First-principles data

formula & space group & theory & result \\
\hline
NaTlCdCl$_{6}$ & P$\bar{3}$1c & r²SCAN+rVV10 & electron occupation of the 6s subshell per thallium atom 1.0; centre of gravity of the occupied Tl 6s states with respect to the top of the valence band -5.55 eV; electron occupation of the 6p subshell per thallium atom 1.3; electron occupation of the 4d subshell per cadmium atom 10; centre of gravity of the occupied Cd 4d states with respect to the top of the valence band -6.22 eV; electron occupation of the 3p subshell per chlorine atom 5.5 \\
Ca$_{5}$Sb$_{2}$As$_{2}$ & Cmce & r²SCAN+rVV10 & electron occupation of the 5s subshell per antimony atom 1.7; centre of gravity of the occupied Sb 5s states with respect to the top of the valence band -9.34 eV; electron occupation of the 5p subshell per antimony atom 4.5; centre of gravity of the occupied Sb 5p states with respect to the top of the valence band -2.48 eV; electron occupation of the 4s subshell per arsenic atom 1.8; centre of gravity of the occupied As 4s states with respect to the top of the valence band -9.55 eV \\